According to ωB97X-D3(BJ), gaseous TeH(tBu)⁺ (doublet, cation of: (tert-butyl)hydridotellurium) has a r(Te-H) (center to ligand) of 1.658 angstrom, a r(Te-C) (center to ligand) of 2.166 angstrom and a bond angle ∠(C–Te–H) of 95 deg.

At the PBE0-D3(BJ) level, gaseous TeHCl shows a distance from the central Te to the ligand H atom of 1.661 angstrom, a distance from the central Te to the ligand Cl atom of 2.332 angstrom, a partial charge on the central Te from IAO population analysis of 0.32 e and a QTAIM charge on the central Te of 0.67 e.

According to ωB97X-D3(BJ), gaseous TeH(OMe)⁻ (doublet, anion of: hydrido(methoxo)tellurium) has a r(Te-H) (center to ligand) of 1.657 angstrom, a Te–O interatomic distance of 2.394 angstrom and a bond angle ∠(H–Te–O) of 80 deg.

At the ωB97X-D3(BJ) level, gaseous TeH(OEt)⁻ (doublet, anion of: ethoxohydridotellurium) shows a r(Te-H) (center to ligand) of 1.656 angstrom, a Te–O interatomic distance of 2.399 angstrom and a bond angle ∠(H–Te–O) of 80 deg.

At the ωB97X-D3(BJ) level, gaseous TeH(SiMe3)⁻ (doublet, anion of: hydrido(trimethylsilyl)tellurium) (remark: the ion is at best metastable) shows a r(Te-H) (center to ligand) of 2.317 angstrom, a Te–Si interatomic distance of 2.422 angstrom and a bond angle ∠(H–Te–Si) of 75 deg.

At the ωB97X-D3(BJ) level, gaseous TeH(vinyl)⁺ (doublet, cation of: hydrido(vinyl)tellurium) shows a r(Te-H) (center to ligand) of 1.654 angstrom, a r(Te-C) (center to ligand) of 2.032 angstrom and a bond angle ∠(C–Te–H) of 95 deg.

According to PBE0-D3(BJ), gaseous TeH(SiMe3) has a distance from the central Te to the ligand H atom of 1.659 angstrom, a distance from the central Te to the ligand Si atom of 2.519 angstrom, a partial charge on the central Te from IAO population analysis of -0.15 e and a QTAIM charge on the central Te of -0.31 e.

At the PBE0-D3(BJ) level, gaseous TeH(NEt2) shows a distance from the central Te to the ligand H atom of 1.678 angstrom, a distance from the central Te to the ligand N atom of 2.016 angstrom, a partial charge on the central Te from IAO population analysis of 0.31 e and a QTAIM charge on the central Te of 0.66 e.